Simulation summary

| formula | symmetry | case | method | remark | result |
|---|---|---|---|---|---|
| tantalum disulfide | R3̄m, #166 | -2% uniaxial strain along [11-20] | LDA | - | density of states within about 0.2 eV of the Fermi energy 0.459 states/eV per atom; ⟨v_F⟩ 5.611 10⁵ m/s; E_strain 4.361 meV/atom; σ_uniaxial (tensile > 0) -3.679 GPa |
| BaMgNi₅P₂ | P4/mmm, #123 | +1% uniaxial strain along [110], other dimensions held | r2SCAN | - | density of states within about 0.2 eV of the Fermi energy 0.631 states/eV per atom; E_strain 0.384 meV/atom; σ_uniaxial (tensile > 0) 0.934 GPa |
| Re₅Fe₃ | Cmmm, #65 | - | r2SCAN | - | density of states within about 0.2 eV of the Fermi energy 0.900 states/eV per atom; G_H 167.1 GPa; aggregate Young's modulus Y (VRH) 433.8 GPa; polycrystalline Poisson's ratio ν (Hill average) 0.298; longitudinal wave velocity of the polycrystalline aggregate 5.757 km/s; S-wave velocity of the polycrystalline material 3.090 km/s |
| CoNiCu₃ | Imm2, #44 | +5.4% shear strain between [001] and [010] | PBEsol | - | density of states within about 0.2 eV of the Fermi energy 0.987 states/eV per atom; electron spin polarization in an energy window around E_F -60.95 %; largest on-site spin moment 1.559 μB; E_strain 10.74 meV/atom; shearing stress 5.789 GPa |
| Au₂PbGa₂ | P6₃/mmc, #194 | - | LDA | doubtful | density of states within about 0.2 eV of the Fermi energy 0.343 states/eV per atom |
| MnPSiO | Pmc2₁, #26 | - | r2SCAN | - | density of states within about 0.2 eV of the Fermi energy 0.292 states/eV per atom; electron spin polarization in an energy window around E_F -72.20 %; largest on-site spin moment 3.973 μB |
| tungsten diboride | R3̄m, #166 | - | HSE12s | - | density of states within about 0.2 eV of the Fermi energy 0.247 states/eV per atom |
| PtTaNbTe6 | Cm | +1.5% biaxial strain in the (001) plane | HSE06 | - | density of states within about 0.2 eV of the Fermi energy 0.195 states/eV per atom |
| Ti₂ZnGa | P4/mmm, #123 | +2.4% biaxial strain in the (001) plane | PBEsol | - | density of states within about 0.2 eV of the Fermi energy 0.878 states/eV per atom; ⟨v_F⟩ 2.405 10⁵ m/s; E_strain 5.096 meV/atom; average in-plane stress (σ_xx + σ_yy)/2 (tensile > 0) 2.451 GPa |
| Pd₅SnPb | P4/mmm, #123 | - | MS1 | - | density of states within about 0.2 eV of the Fermi energy 0.235 states/eV per atom |
| YCoRuGe2 | I-4m2 | - | AM05 | - | density of states within about 0.2 eV of the Fermi energy 0.437 states/eV per atom |
| BaCu₂InSe₃S | Cm, #8 | -4.5% uniaxial strain along [010] | vdW-DF-C09 | - | density of states within about 0.2 eV of the Fermi energy 0.420 states/eV per atom |
| SrMg₅Pb₂O | Cm, #8 | - | rMS-RPBEl | - | density of states within about 0.2 eV of the Fermi energy 0.287 states/eV per atom |
| ScRhPtSn | I4̄m2, #119 | +4.5% biaxial strain in the (110) plane, other dimensions held | LDA | - | density of states within about 0.2 eV of the Fermi energy 0.598 states/eV per atom; ⟨v_F⟩ 2.506 10⁵ m/s |
| Lu3NiGa2Al3 | P-62m | - | vdW-DF-cx | - | density of states within about 0.2 eV of the Fermi energy 0.270 states/eV per atom |
| In₅SiS₄ | I4/m, #87 | - | PBEsol | - | density of states within about 0.2 eV of the Fermi energy 0.242 states/eV per atom |
| NiAs-type aluminum arsenide | P6₃/mmc, #194 | +1% biaxial strain in the (0001) plane | PBEsol | - | density of states within about 0.2 eV of the Fermi energy 0.187 states/eV per atom; ⟨v_F⟩ 7.109 10⁵ m/s; E_strain 1.224 meV/atom; average in-plane stress (σ_xx + σ_yy)/2 (tensile > 0) 1.292 GPa |
| ordered InAs₀.₅P₀.₅ | P4/mmm, #123 | +1.5% shear strain between [001] and [110] | PBEsol | - | density of states within about 0.2 eV of the Fermi energy 0.566 states/eV per atom |
| V₂PdAg | P4/mmm, #123 | - | r2SCAN | - | density of states within about 0.2 eV of the Fermi energy 0.941 states/eV per atom; ⟨v_F⟩ 3.029 10⁵ m/s; G_H 76.27 GPa; aggregate Young's modulus Y (VRH) 201.2 GPa; second-order elastic constant C11 238.8 GPa; second-order elastic constant C12 193.8 GPa |
| TiPdCuIn | F4̄3m, #216 | - | PBEsol | - | density of states within about 0.2 eV of the Fermi energy 0.503 states/eV per atom; ⟨v_F⟩ 3.295 10⁵ m/s; G_H 36.62 GPa; aggregate Young's modulus Y (VRH) 101.6 GPa; second-order elastic constant C11 162.8 GPa; second-order elastic constant C12 143.7 GPa |
| Mg4Pd3In | P4/mmm | - | r2SCAN | - | density of states within about 0.2 eV of the Fermi energy 0.320 states/eV per atom |
| InGaAlAs3 | I4mm | - | r2SCAN | - | density of states within about 0.2 eV of the Fermi energy 0.303 states/eV per atom |
| Hf₃Co₂Li₃ | P6̄2m, #189 | on the lattice of Hf3Co2Cu3 | MS-B86bl | - | density of states within about 0.2 eV of the Fermi energy 0.711 states/eV per atom |
| TiNi₆Pb | P4/mmm, #123 | on the lattice of TiNi6Ge | PBEsol | - | density of states within about 0.2 eV of the Fermi energy 0.359 states/eV per atom; G_H 118.2 GPa; aggregate Young's modulus Y (VRH) 312.5 GPa; second-order elastic constant C11 405.2 GPa; second-order elastic constant C12 240.0 GPa; second-order elastic constant C13 239.2 GPa |
| HfZr₂Rh₃ | Immm, #71 | -1.5% biaxial strain in the (001) plane, other dimensions held | r2SCAN | - | density of states within about 0.2 eV of the Fermi energy 0.377 states/eV per atom; E_strain 11.40 meV/atom; average in-plane stress (σ_xx + σ_yy)/2 (tensile > 0) -6.835 GPa |
| Mg₂Sn₂HgTe₅ | P1, #1 | on the lattice of Cd2Sn2HgTe5 | HSE06 | - | density of states within about 0.2 eV of the Fermi energy 0.184 states/eV per atom |
| FeIr8 | I4/mmm | - | PBEsol | - | density of states within about 0.2 eV of the Fermi energy 0.929 states/eV per atom; electron spin polarization in an energy window around E_F 7.98 %; G_H 226.9 GPa; aggregate Young's modulus Y (VRH) 561.1 GPa; second-order elastic constant C11 685.0 GPa; second-order elastic constant C12 143.8 GPa |
| Ru₄IrCo | P3m1, #156 | -1.6% uniaxial strain along [11-20] | BEEF-vdW | - | density of states within about 0.2 eV of the Fermi energy 0.983 states/eV per atom; electron spin polarization in an energy window around E_F -1.84 %; largest on-site spin moment 1.485 μB; E_strain 5.341 meV/atom; σ_uniaxial (tensile > 0) -7.780 GPa |
| PtB | I41/amd | - | r2SCAN | - | density of states within about 0.2 eV of the Fermi energy 0.442 states/eV per atom |
| LaFe2Sn | P63/mmc | on the lattice of LaFe2Ge | AM05 | - | density of states within about 0.2 eV of the Fermi energy 0.773 states/eV per atom; electron spin polarization in an energy window around E_F -4.24 %; largest on-site spin moment 1.400 μB |
| CaRuN₃ | Cmcm, #63 | on the lattice of CaFeN3 | r2SCAN | - | density of states within about 0.2 eV of the Fermi energy 0.434 states/eV per atom |
| CrIr₂ | C2/m, #12 | - | AM05 | - | density of states within about 0.2 eV of the Fermi energy 0.936 states/eV per atom |